First-principles data

HfZr2Ti2N5 [R-3m] (ε = +2% along [0001], all other strain components zero) was studied in PBEsol, where its density of states within about 0.2 eV of the Fermi level equals 0.365 states/eV per atom, its energy relative to the unstrained cell equals 5.858 meV/atom and its uniaxial stress, positive in tension equals 8.980 GPa.